ordered Sn<sub>0.5</sub>Ge<sub>0.5</sub>Se<sub>0.5</sub>Te<sub>0.5</sub> in R3m, (11-20) surface, 6.3 Å thick; SevenNet-l3i5 (machine-learned potential); specific surface energy: 0.33 J m⁻²
BiTaO<sub>4</sub> (bismuth tantalum oxide) in I4<sub>1</sub>/amd, (110) surface, 5.3 Å thick; GGA-PBE; specific surface energy: 0.49 J m⁻²
Rh2O3 in R-3c, (0001) surface, 4.7 Å film; WC (remark: doubtful: it includes the strain energy of another functional's geometry); specific surface energy: 1.28 J m⁻²
B27 TiSi, (001) surface, 10.0 Å thick; GGA-PBEsol (remark: doubtful: it includes the strain energy of another functional's geometry); specific surface energy: 2.70 J m⁻²
GaAlInN<sub>3</sub> (gallium aluminum indium nitride) in P3m1, (11-20) surface, 6.1 Å thick; GGA-PBEsol; specific surface energy: 1.80 J m⁻²
PbFCl in P6<sub>3</sub>/mmc, (11-20) surface, 6.4 Å thick; SevenNet-l3i5 (machine-learned potential); specific surface energy: 0.28 J m⁻²
Ir<sub>4</sub>ZnAlB<sub>4</sub> (iridium zinc aluminum boride) in C2/m, (110) surface, 5.7 Å thick; PET-OMat-S (machine-learned potential); specific surface energy: 1.79 J m⁻²
wurtzite AlN, (10-10) surface, 16.2 Å thick; SCAN (remark: doubtful: it includes the strain energy of another functional's geometry); specific surface energy: 2.42 J m⁻²
HfWO<sub>4</sub> (hafnium tungsten oxide) in P-1, (100) surface, 5.0 Å thick; DFT-LDA (remark: doubtful: it includes the strain energy of another functional's geometry); specific surface energy: 2.29 J m⁻²
tetragonal HfO<sub>2</sub>, (100) surface, 5.4 Å thick; rev-vdW-DF2 (remark: doubtful: it includes the strain energy of another functional's geometry); specific surface energy: 2.25 J m⁻²
BeTa2 in I4/mcm, (101) surface, 7.5 Å film; MACE-MPA-0 (machine-learned potential); specific surface energy: 2.44 J m⁻²
NiCuAl<sub>2</sub> intermetallic in P4/mmm, (110) surface, 8.2 Å thick; GGA-PBEsol; specific surface energy: 1.51 J m⁻²
InAlPAs in R3m, (11-20) surface, 8.1 Å film; PBE+rVV10L (remark: doubtful: it includes the strain energy of another functional's geometry); specific surface energy: 0.65 J m⁻²
HfPdSi (hafnium palladium silicide) in Pnma, (010) surface, 3.8 Å thick; CHGNet 0.3.0 (machine-learned potential); specific surface energy: 1.21 J m⁻²
PtTe<sub>2</sub> (platinum telluride) in P-3m1, (11-20) surface, 10.1 Å thick; GGA-PBEsol; specific surface energy: 0.87 J m⁻²
Li<sub>3</sub>Au intermetallic in Fm-3m, (110) surface, 6.6 Å thick; GGA-PBE (remark: doubtful: it includes the strain energy of another functional's geometry); specific surface energy: 0.67 J m⁻²